- Mn2Ge (space group I4/mmm): DFT (r2SCAN) density of states within about 0.4 eV of the Fermi level 0.652 states/eV per atom, spin polarisation near the Fermi level -41.45 %, largest spin moment on one atom 3.945 μB
- Zr2Ta2AgAu (space group P4mm, no. 99): rVV10 density of states within about 0.4 eV of the Fermi level 0.852 states/eV per atom
- Hf2Nb7 (space group C2/m): hybrid DFT (HSE06) density of states within about 0.4 eV of the Fermi level 1.054 states/eV per atom
- NiTaO4 (space group I-4m2): AM05 density of states within about 0.4 eV of the Fermi level 0.278 states/eV per atom
- Fe2CoNiPd4P4 (space group I-42m): hybrid DFT (HSE06) density of states within about 0.4 eV of the Fermi level 0.225 states/eV per atom, shear modulus (Hill average) 78.76 GPa, Young's modulus (Hill average) 209.4 GPa, highest zone-centre vibration of the computed cell 467.1 cm⁻¹, energy of mixing from FeCoPd2P2 and FeNiPd2P2 in the P-4m2 structure -11.32 meV/atom, Poisson's ratio (Hill average) 0.329
- Mg3Zn2Sn (space group P4/mmm): WC (remark: doubtful) density of states within about 0.4 eV of the Fermi level 0.345 states/eV per atom
- hcp Pd (space group P63/mmc): DFT (LDA) density of states within about 0.4 eV of the Fermi level 1.860 states/eV per atom, Drude plasma energy (mean over directions) 6.767 eV, Drude plasma energy (along c) 6.873 eV, resistivity times mean free path, ρλ (mean over directions) 3.896 10⁻¹⁶ Ω m², resistivity times mean free path, ρλ (in the basal plane) 3.721 10⁻¹⁶ Ω m², resistivity times mean free path, ρλ (along c) 4.302 10⁻¹⁶ Ω m² [measured: Pd (Fm-3m): plasma energy 5.5 eV, plasma energy 6.5 eV (crystalline, Drude fit)]
- ZrTi3N2 (space group Imma), at 8 GPa: MS-PBEl density of states within about 0.4 eV of the Fermi level 0.489 states/eV per atom
- In2Al4N3As3 (space group P3m1, no. 156): r²SCAN-L density of states within about 0.4 eV of the Fermi level 0.071 states/eV per atom
- NbTaRu4 (space group Amm2): DFT (LDA) density of states within about 0.4 eV of the Fermi level 0.847 states/eV per atom
- ZrSc3In2Al2 (space group I4mm, no. 107): DFT (r2SCAN) density of states within about 0.4 eV of the Fermi level 0.763 states/eV per atom, highest zone-centre vibration of the computed cell 298.2 cm⁻¹, energy of mixing from Zr2InAl and Sc2InAl in the P4/mmm structure 12.79 meV/atom
- Ti5NbCN5 (space group P3m1, no. 156): DFT-PBEsol density of states within about 0.4 eV of the Fermi level 0.385 states/eV per atom, shear modulus (Hill average) 195.6 GPa, Young's modulus (Hill average) 481.8 GPa, elastic constant C11 546.8 GPa, elastic constant C12 158.2 GPa, elastic constant C13 190.5 GPa